Calculated properties

compound, space group, case, functional, surface energy [J/m²]
HoRhSn, P-62m, (20-21) face, r²SCAN, 1.3